At the LAK on r2SCAN geometries level, a Zn atom (bonded to 4 O; 2.68 Å from the defect) at interstitial H (charge -1; as a hydroxyl; nearest metals In at 2.6 Å, Zn at 2.7 Å, In at 2.7 Å, Zn at 2.9 Å and Zn at 2.9 Å) in amorphous In-Zn mixed oxide with a molar In-to-Zn ratio of 1:3 (remark: such values missed their lab check; a learned potential made the glass; it may ionize in a larger cell; metals trap two of the electrons, and in HSE06 such forms are almost never as stable as charge +1; includes a lasting rearrangement of the glass) shows a quadrupole coupling C_Q of ⁶⁷Zn of 17.4 MHz. At the HSE06 on r2SCAN geometries level, a Zn atom (bonded to 4 O; to 5 O without the defect; 3.27 Å from the defect) at an O vacancy with one H 2.6 Å away (charge -1; as H on metal; the missing O was bonded to 2 In and 1 Zn; the metals nearest to the vacant site are In at 1.5 Å, In at 1.9 Å, Zn at 3.3 Å, Zn at 3.4 Å and Zn at 3.5 Å) in reduced-density amorphous InGaZnO4 (ρ = 5.53 g cm⁻³) (remark: such values missed their lab check; a learned potential made the glass; the structure isn't a minimum in HSE06; metals trap two of the electrons, and in HSE06 such forms are almost never as stable as charge +1; the sign means little, as η is near 1) shows a quadrupole coupling C_Q of ⁶⁷Zn of -31.3 MHz. At the HSE06 on r2SCAN geometries level, a Zn atom (bonded to 5 O; to 4 O without the defect; 3.97 Å from the defect) at interstitial H (charge -1; as H on metal; nearest metals Zn at 1.7 Å, In at 1.9 Å, Zn at 2.2 Å, Zn at 3.3 Å and Zn at 3.3 Å) in amorphous InGaZnO_x (In/Ga/Zn molar ratio 5/1/6) (remark: such values missed their lab check; a learned potential made the glass; usually not the lowest form at this charge; the sign means little, as η is near 1) shows a quadrupole coupling C_Q of ⁶⁷Zn of -19.3 MHz. At the r2SCAN level, a Zn atom (bonded to 4 O; 3.33 Å from the defect) at an O vacancy holding one H (charge -1; as H on metal; the missing O was bonded to 2 Ga and 1 Zn; nearest metals Ga at 1.4 Å, Ga at 1.6 Å, Zn at 1.7 Å, Zn at 3.2 Å and Zn at 3.3 Å) in amorphous Ga-Zn oxide (Ga:Zn = 1:5) (remark: such values missed their lab check; a learned potential made the glass; it may ionize in a larger cell; metals trap two of the electrons, and in HSE06 such forms are almost never as stable as charge +1; the sign means little, as η is near 1) shows a quadrupole coupling C_Q of ⁶⁷Zn of 14.6 MHz and a field-gradient asymmetry η of 0.96. At the LAK on r2SCAN geometries level, a Zn atom (bonded to 4 O; 3.06 Å from the defect) at an O vacancy (charge +2; the missing O was bonded to 1 In and 3 Zn; nearest metals Zn at 1.9 Å, Zn at 2.1 Å, In at 2.5 Å, Zn at 2.6 Å and Zn at 3.1 Å) in amorphous InGaZnO_x (In/Ga/Zn molar ratio 2/1/3) (remark: such values missed their lab check; a learned potential made the glass) shows a quadrupole coupling C_Q of ⁶⁷Zn of -13.1 MHz. At the LAK on r2SCAN geometries level, a Zn atom (bonded to 4 O at 1.95 to 2.02 Å) in amorphous In-Zn mixed oxide with a molar In-to-Zn ratio of 5:1 (quenched sample no. 5, free of defects) (remark: such values missed their lab check; a learned potential made the glass) shows a quadrupole coupling C_Q of ⁶⁷Zn of 26.7 MHz. According to r2SCAN, a Zn atom (bonded to 4 O; 3.79 Å from the defect) at interstitial H (charge -1; as H on metal; nearest metals In at 1.8 Å, In at 2.1 Å, In at 2.4 Å, Zn at 3.0 Å and Zn at 3.1 Å) in amorphous In-Zn mixed oxide with a molar In-to-Zn ratio of 2:1 (remark: such values missed their lab check; a learned potential made the glass; usually not the lowest form at this charge) has a quadrupole coupling C_Q of ⁶⁷Zn of 23.1 MHz and a field-gradient asymmetry η of 0.31. At the r2SCAN level, a Zn atom (bonded to 3 O; to 4 O without the defect; 2.48 Å from the defect) at an O vacancy (charge 0; the missing O was bonded to 3 In and 1 Zn; nearest metals In at 2.0 Å, In at 2.1 Å, Zn at 2.5 Å, In at 2.7 Å and Zn at 2.9 Å) in amorphous In-Ga-Zn oxide (In:Ga:Zn = 3:1:1) (remark: such values missed their lab check; a learned potential made the glass; it may ionize in a larger cell) shows a quadrupole coupling C_Q of ⁶⁷Zn of 42.6 MHz and a field-gradient asymmetry η of 0.19. According to HSE06 on r2SCAN geometries, a Zn atom (bonded to 4 O; 2.49 Å from the defect) at an O vacancy (charge +2; the missing O was bonded to 4 Zn; nearest metals Zn at 2.0 Å, Zn at 2.1 Å, Zn at 2.3 Å, Zn at 2.5 Å and Zn at 3.5 Å) in amorphous In-Zn mixed oxide with a molar In-to-Zn ratio of 1:2 (remark: such values missed their lab check; a learned potential made the glass; includes a lasting rearrangement of the glass; the sign means little, as η is near 1) has a quadrupole coupling C_Q of ⁶⁷Zn of -22.3 MHz. According to r2SCAN with semicore states, a Zn atom (bonded to 3 O at 1.89 to 1.92 Å) in amorphous In-Zn mixed oxide with a molar In-to-Zn ratio of 1:5 (quenched sample no. 3, free of defects) (remark: such values missed their lab check; a learned potential made the glass) has a quadrupole coupling C_Q of ⁶⁷Zn of 55.2 MHz. According to HSE06 on r2SCAN geometries, a Zn atom (bonded to 3 O and 1 H; to 4 O without the defect; 1.96 Å from the defect) at an O vacancy holding two H (charge +2; as one H on metal and a hydroxyl; the missing O was bonded to 1 Ga and 2 Zn; nearest metals Ga at 1.9 Å, Zn at 2.0 Å, Zn at 2.5 Å, Ga at 3.3 Å and Zn at 3.4 Å) in amorphous InGaZnO_x (In/Ga/Zn molar ratio 1/1/2) (remark: such values missed their lab check; a learned potential made the glass) has a quadrupole coupling C_Q of ⁶⁷Zn of 35.3 MHz. At the r2SCAN level, a Zn atom (bonded to 4 O; 3.99 Å from the defect) at interstitial H (charge -1; as H on metal; nearest metals Ga at 1.6 Å, Ga at 2.5 Å, Ga at 2.9 Å, Ga at 3.0 Å and Ga at 3.2 Å) in amorphous Ga-Zn oxide (Ga:Zn = 2:1) (remark: such values missed their lab check; a learned potential made the glass; usually not the lowest form at this charge) shows a quadrupole coupling C_Q of ⁶⁷Zn of 26.4 MHz and a field-gradient asymmetry η of 0.05. According to LAK on r2SCAN geometries, a Zn atom (bonded to 5 O; 2.75 Å from the defect) at an O vacancy holding one H (charge -1; as H on metal; the missing O was bonded to 1 In, 2 Ga and 1 Zn; nearest metals Zn at 2.1 Å, In at 2.2 Å, Ga at 2.2 Å, Ga at 2.8 Å and Zn at 3.1 Å) in amorphous InGaZnO_x (In/Ga/Zn molar ratio 1/4/1) (remark: such values missed their lab check; a learned potential made the glass; it may ionize in a larger cell; metals trap two of the electrons, and in HSE06 such forms are almost never as stable as charge +1) has a quadrupole coupling C_Q of ⁶⁷Zn of -13.9 MHz. According to r2SCAN, a Zn atom (bonded to 4 O; 3.47 Å from the defect) (the lower in coupling of 2 such) at an O vacancy holding one H (charge -1; as H on metal; the missing O was bonded to 1 Ga and 3 Zn; nearest metals Zn at 1.5 Å, Ga at 1.7 Å, Zn at 2.0 Å, Zn at 2.3 Å and Ga at 3.5 Å) in amorphous InGaZnO_x (In/Ga/Zn molar ratio 1/3/6) (remark: such values missed their lab check; a learned potential made the glass; metals trap two of the electrons, and in HSE06 such forms are almost never as stable as charge +1) has a quadrupole coupling C_Q of ⁶⁷Zn of 16.1 MHz and a field-gradient asymmetry η of 0.49. According to r2SCAN, a Zn atom (bonded to 4 O; 3.98 Å from the defect) at an O vacancy holding one H (charge -1; as H on metal; the missing O was bonded to 2 Ga and 2 Zn; nearest metals Ga at 1.8 Å, Zn at 2.2 Å, Ga at 2.4 Å, Zn at 3.3 Å and Ga at 3.6 Å) in amorphous InGaZnO_x (In/Ga/Zn molar ratio 1/3/2) (remark: such values missed their lab check; a learned potential made the glass; metals trap two of the electrons, and in HSE06 such forms are almost never as stable as charge +1) has a quadrupole coupling C_Q of ⁶⁷Zn of 24.2 MHz and a field-gradient asymmetry η of 0.78. At the HSE06 on r2SCAN geometries level, a Zn atom (neighbours O at 1.88, 1.93 and 1.99 Å; H at 1.65 Å; nearest metal Ga at 2.88 Å; 1.65 Å from the defect) at an O vacancy holding one H (charge +1; as H on metal; the missing O was bonded to 1 Ga and 2 Zn; nearest metals Zn at 2.0 Å, Ga at 2.1 Å, Zn at 2.3 Å, Ga at 2.9 Å and Ga at 3.2 Å) in amorphous Ga-Zn oxide (Ga:Zn = 1:1) (remark: such values missed their lab check; a learned potential made the glass) shows a quadrupole coupling C_Q of ⁶⁷Zn of 16.3 MHz and a field-gradient asymmetry η of 0.65. According to HSE06 on r2SCAN geometries, a Zn atom (bonded to 4 O; 3.03 Å from the defect) at interstitial H (charge +1; as a hydroxyl; nearest metals Ga at 2.5 Å, In at 2.7 Å, In at 3.0 Å, Zn at 3.0 Å and Ga at 3.1 Å) in amorphous InGaZnO_x (In/Ga/Zn molar ratio 1/2/1) (remark: such values missed their lab check; a learned potential made the glass; the sign means little, as η is near 1) has a quadrupole coupling C_Q of ⁶⁷Zn of -19.8 MHz. At the r2SCAN level, a Zn atom (bonded to 4 O; 3.84 Å from the defect) (the lower in coupling of 2 such) at an O vacancy (charge 0; the missing O was bonded to 4 Zn; nearest metals Zn at 1.5 Å, Zn at 1.6 Å, Zn at 1.9 Å, Zn at 2.2 Å and Zn at 3.1 Å) in amorphous Ga-Zn mixed oxide with a molar Ga-to-Zn ratio of 1:2 (remark: such values missed their lab check; a learned potential made the glass) shows a quadrupole coupling C_Q of ⁶⁷Zn of 24.1 MHz and a field-gradient asymmetry η of 0.77. At the LAK on r2SCAN geometries level, a Zn atom (bonded to 4 O; 2.85 Å from the defect) at interstitial H (charge -1; as a hydroxyl; nearest metals Ga at 2.5 Å, Zn at 2.6 Å, Zn at 2.6 Å, Zn at 2.9 Å and Ga at 2.9 Å) in amorphous In-Ga-Zn oxide (In:Ga:Zn = 1:1:4) (remark: such values missed their lab check; a learned potential made the glass; it may ionize in a larger cell; metals trap two of the electrons, and in HSE06 such forms are almost never as stable as charge +1) shows a quadrupole coupling C_Q of ⁶⁷Zn of -10.4 MHz. According to LAK on r2SCAN geometries, a Zn atom (neighbours O at 1.96, 1.96, 2.07 and 2.08 Å; nearest metal Ga at 2.92 Å; 3.93 Å from the defect) at an O vacancy (charge +2; the missing O was bonded to 3 Ga; nearest metals Ga at 1.5 Å, Ga at 2.0 Å, Ga at 2.8 Å, Ga at 3.0 Å and Ga at 3.4 Å) in amorphous Ga-Zn oxide (Ga:Zn = 5:1) (remark: such values missed their lab check; a learned potential made the glass) has a quadrupole coupling C_Q of ⁶⁷Zn of 18.1 MHz and a field-gradient asymmetry η of 0.27. At the r2SCAN level, a Zn atom (neighbours O at 1.92, 1.96, 2.04 and 2.04 Å; nearest metal Ga at 2.89 Å; 2.39 Å from the defect) at an O vacancy (charge +2; the missing O was bonded to 2 In, 1 Ga and 1 Zn; nearest metals Ga at 2.1 Å, Zn at 2.4 Å, In at 2.4 Å, In at 2.7 Å and Ga at 3.0 Å) in amorphous InGaZnO_x (In/Ga/Zn molar ratio 2/1/2) (remark: such values missed their lab check; a learned potential made the glass; includes a lasting rearrangement of the glass) shows a quadrupole coupling C_Q of ⁶⁷Zn of 25.8 MHz and a field-gradient asymmetry η of 0.62. At the LAK on r2SCAN geometries level, a Zn atom (neighbours O at 1.90, 1.92 and 2.01 Å; H at 1.66 Å; nearest metal Zn at 2.98 Å; 1.66 Å from the defect) at an O vacancy holding two H (charge +2; as one H on metal and a hydroxyl; the missing O was bonded to 3 In and 1 Zn; nearest metals Zn at 1.8 Å, In at 2.2 Å, In at 2.3 Å, In at 2.8 Å and In at 3.0 Å) in amorphous In-Zn mixed oxide with a molar In-to-Zn ratio of 1:1 (remark: such values missed their lab check; a learned potential made the glass; the sign means little, as η is near 1) shows a quadrupole coupling C_Q of ⁶⁷Zn of 17.4 MHz and a field-gradient asymmetry η of 0.93.